First-principles data

orthorhombic Zr3Ga5 (Cmcm) was studied in r²SCAN, where its square root of the Fermi-surface average of v_F² equals 4.31 10⁵ m/s.

tetragonal Hg16Pb7Se5 (P4/mmm) was studied in r²SCAN, where its square root of the Fermi-surface average of v_F² equals 7.62 10⁵ m/s and its ratio of the second-smallest to the smallest plasma frequency equals 2.2.